First-principles data

HSE06 run on wurtzite AlN, Si–Zn defect pair (Si_Al–Zn_Al), charge +1, spin 1/2, about C1 symmetry, nucleus: Zn with 4 N at 1.95 to 2.22 Å, part of the defect, 2.22 Å from the atom with the most spin (remark: the isotropic part lacks core polarization) finished: principal ⁶⁷Zn hyperfine value (smallest in size) = -35.7 MHz, principal ⁶⁷Zn hyperfine value (middle in size) = -60.3 MHz, principal ⁶⁷Zn hyperfine value (largest in size) = -63.4 MHz
HSE06 run on monoclinic ZrO2 (space group P21/c), Ga on Zr's site next to N on O's site, charge +1, spin 1/2, on the O site with 3 Zr at a mean 2.09 Å, about C1 symmetry, nucleus: N with 1 O at 1.38 Å, 1 Ga at 1.93 Å and 2 Zr at 2.23 to 2.95 Å, part of the defect and with the most spin (remark: this charge is never the stable one) finished: isotropic ¹⁴N hyperfine coupling a = 34.5 MHz, axial ¹⁴N hyperfine coupling b (A∥ = a + 2b) = 41.1 MHz, quadrupole coupling eQVzz/h of ¹⁴N = -5.69 MHz, field-gradient asymmetry η = 0.72, net spin on the atom (in its Voronoi cell) = 0.785 electrons, net s spin on the atom (in its PAW sphere) = 0.022 electrons
r2SCAN run on a-Ga-Zn-O (cation ratio Ga:Zn = 1:5), O atom (bonded to 1 Ga and 3 Zn; 3.21 Å from the defect) at interstitial H (charge -1; as H on metal; nearest metals Zn at 1.6 Å, Ga at 2.6 Å, Zn at 2.7 Å, Zn at 3.0 Å and Ga at 3.0 Å) (remark: not checked against measurements; a learned potential made the glass; usually not the lowest form at this charge; includes a lasting rearrangement of the glass; without the cell's charged background, about 0.2 eV higher per unit of positive charge; with the core hole its sign may differ) finished: initial-state O 1s binding-energy shift (relative to its element's mean in the defect-free film) = 0.63 eV, initial-state O 1s binding-energy shift (relative to the same atom without the defect) = 0.03 eV
LDA run on polar orthorhombic (Pca21) ZrO2 with Ce on 12.5% of the cation sites, (111) film at +2% biaxial strain, one quasi-random Zr28Ce4O64 cell, uniform polarization reversal through the tetragonal structure (remark: not checked against measurements) finished: energy of the reversed state relative to the start, with the dopants left in place = -2.6 meV per formula unit, spontaneous polarization (half the charge switched along c) = 44.0 μC/cm²
rev-vdW-DF2 run on elementary step SiCl4(ads) → SiCl3(ads) + Cl(ads) on CO-precovered (5.7 nm⁻²) δ-Ni2Si(100) with Ni termination, indexed in the b < a < c setting, surface cell area 1.05 nm² (remark: this method missed its lab check on clean surfaces' barriers; the layer rearranges into a higher form than its reference, and a lower one may exist) finished: activation barrier from the adsorbed reactant = 0.65 eV
harmonic transition-state theory on optB88-vdW//rev-vdW-DF2 run on reaction Si2H6* → 2 SiH3* on Si-terminated PtSi(011) (axes b < a < c) precovered with 3.8 CH2CHCH2 per nm², surface cell area 1.58 nm² (remark: the same calculation in rev-vdW-DF2 missed its lab check on clean surfaces' barriers; the barrier may be too high, as the path starts above the reactants' lowest state) finished: log10 of the forward rate constant in s⁻¹ (200 °C) = -1.6, log10 of the forward rate constant in s⁻¹ (300 °C) = 0.6, log10 of the forward rate constant in s⁻¹ (400 °C) = 2.2, log10 of the backward rate constant in s⁻¹ (300 °C, per site at unit coverages) = -6.5, log10 of the reaction probability per collision from the gas (300 °C, if the layer doesn't block it) = -10.3
BEEF-vdW on rev-vdW-DF2 geometries run on bare (111)-oriented platinum surface, ordered monolayer of the phosphonic acid C6H6F9O3P (R-PO(OH)2 → RPO3H* + ½ H2, R = 1H,1H,2H,2H-perfluorohexyl), coverage 3.75 molecules nm⁻², 1 per surface cell (remark: this kind of calculation missed its lab check; such changes were mostly too negative) finished: change in work function on coating = 0.21 eV
HSE06 run on 2H-MoS2 (space group #194), interstitial Al (Al_i) (remark: a charge may not be stable; a lower state may be missing; this method missed its lab check) finished: transition level above valence band (+3/+2) = 0.12 eV